Simulation summary

Crystal	Symmetry	System	Method	Result
Sc2InGaO6	P-3m1, #164	ε_biax = +2% in the (0001) plane, all other strains zero	SevenNet-0 (machine-learned potential)	energy difference ΔE with respect to the unstrained lattice 13.13 meV/atom; direction-averaged in-plane stress σ_ip (positive for tension) 7.971 GPa
NaCl-type SnSe	-	ε_biax = -2% in the (001) plane	DFT-PBEsol	energy difference ΔE with respect to the unstrained lattice 11.93 meV/atom; direction-averaged in-plane stress σ_ip (positive for tension) -3.598 GPa
MoGeSi	I4mm, #107	ε_biax = +1.6% in the (001) plane	RPBE	energy difference ΔE with respect to the unstrained lattice 8.505 meV/atom; direction-averaged in-plane stress σ_ip (positive for tension) 5.842 GPa
MgZnPI	-	nanosheet, uniaxial strain of +2% in the sheet plane, transverse to the shortest primitive vector	MACE-MPA-0+D3(BJ) (machine-learned potential)	energy difference ΔE with respect to the unstrained lattice 1.420 meV/atom; in-plane uniaxial stress (+ tensile, − compressive) 0.822 N/m
Pt3NiCu8	Pmmm, #47	+0.75% axial strain in the [100] direction	MACE-MPA-0 (machine-learned potential)	energy difference ΔE with respect to the unstrained lattice 0.198 meV/atom; tension-positive uniaxial stress 0.671 GPa
Ga6PN5	P31m, #157	ε_biax = +1.5% in the (0001) plane	MACE-MPA-0 (machine-learned potential)	energy difference ΔE with respect to the unstrained lattice 4.461 meV/atom; direction-averaged in-plane stress σ_ip (positive for tension) 3.526 GPa
Al2O3	R-3, #148	+1% axial strain in the [0001] direction	MACE-MPA-0+D3(BJ) (machine-learned potential)	energy difference ΔE with respect to the unstrained lattice 0.834 meV/atom; tension-positive uniaxial stress 2.969 GPa
AlPO4	I-4, #82	ε_biax = -2.25% in the (001) plane, all other strains zero	DFT (r2SCAN)	energy difference ΔE with respect to the unstrained lattice 2.015 meV/atom; direction-averaged in-plane stress σ_ip (positive for tension) -0.967 GPa
Hg4ZnS5	R3m, #160	ε_biax = -0.8% in the (10-10) plane	PBE+D3	energy difference ΔE with respect to the unstrained lattice 0.616 meV/atom; direction-averaged in-plane stress σ_ip (positive for tension) -0.498 GPa
Sn3GeSi2N8	Pm	+1.5% biaxial strain in the (001) plane	SevenNet-0 (machine-learned potential)	energy difference ΔE with respect to the unstrained lattice 3.320 meV/atom; direction-averaged in-plane stress σ_ip (positive for tension) 2.555 GPa
InAlN2	Cm, #8	+3% axial strain in the [100] direction	MACE-MPA-0+D3(BJ) (machine-learned potential)	energy difference ΔE with respect to the unstrained lattice 7.181 meV/atom; tension-positive uniaxial stress 5.948 GPa
Hf3Nb4C3N4	Cm, #8	-0.5% axial strain in the [010] direction	SevenNet-l3i5 (machine-learned potential)	energy difference ΔE with respect to the unstrained lattice 0.275 meV/atom; tension-positive uniaxial stress -1.504 GPa
Zr3WRu2Si3	Amm2, #38	ε_biax = +1.5% in the (100) plane	MACE-MPA-0 (machine-learned potential)	energy difference ΔE with respect to the unstrained lattice 5.657 meV/atom; direction-averaged in-plane stress σ_ip (positive for tension) 3.748 GPa
TiSn2S5Se	P3m1, #156	+1.5% axial strain in the [0001] direction	PBE+D3(BJ)	energy difference ΔE with respect to the unstrained lattice 0.188 meV/atom; tension-positive uniaxial stress 0.455 GPa
GaAlP2	P3m1, #156	ε_biax = +2.4% in the (11-20) plane, all other strains zero	SevenNet-l3i5 (machine-learned potential)	energy difference ΔE with respect to the unstrained lattice 13.59 meV/atom; direction-averaged in-plane stress σ_ip (positive for tension) 4.124 GPa
Ge2STe	Cm	-1.5% biaxial strain in the (100) plane	MACE-MPA-0 (machine-learned potential)	energy difference ΔE with respect to the unstrained lattice 2.335 meV/atom; direction-averaged in-plane stress σ_ip (positive for tension) -0.987 GPa
Ti2RuIrO8	Cmm2, #35	-3% axial strain in the [010] direction	SevenNet-0 (machine-learned potential)	energy difference ΔE with respect to the unstrained lattice 8.365 meV/atom; tension-positive uniaxial stress -8.117 GPa
Ge5Si7	P3m1, #156	+2% strain along the [1-100] axis, no transverse cell relaxation	GFN1-xTB (tight binding)	energy difference ΔE with respect to the unstrained lattice 3.788 meV/atom; tension-positive uniaxial stress 2.590 GPa
Ru3IrO8	Cmmm, #65	ε_biax = +1% in the (010) plane	MACE-MPA-0 (machine-learned potential)	energy difference ΔE with respect to the unstrained lattice 3.257 meV/atom; direction-averaged in-plane stress σ_ip (positive for tension) 4.731 GPa
Cd2HfTiO6	R3, #146	ε_biax = +1% in the (0001) plane	PET-OMat-S (machine-learned potential)	energy difference ΔE with respect to the unstrained lattice 2.396 meV/atom; direction-averaged in-plane stress σ_ip (positive for tension) 3.061 GPa
HgZn3S4	P-4m2, #115	ε_biax = -2.4% in the (001) plane	DFT-PBEsol	energy difference ΔE with respect to the unstrained lattice 6.004 meV/atom; direction-averaged in-plane stress σ_ip (positive for tension) -1.986 GPa
Mo2S3Se	R3m	-3% biaxial strain in the (0001) plane	PBE+D3(BJ)	energy difference ΔE with respect to the unstrained lattice 28.40 meV/atom; direction-averaged in-plane stress σ_ip (positive for tension) -8.806 GPa
CuAu-ordered Ga2PAs	-	ε_biax = +2% in the (100) plane, all other strains zero	DFT-PBE	energy difference ΔE with respect to the unstrained lattice 8.557 meV/atom; direction-averaged in-plane stress σ_ip (positive for tension) 3.117 GPa
TaNbO5	P21/m	-3.6% uniaxial strain along [010]	DFT-PBEsol	energy difference ΔE with respect to the unstrained lattice 14.07 meV/atom; tension-positive uniaxial stress -8.667 GPa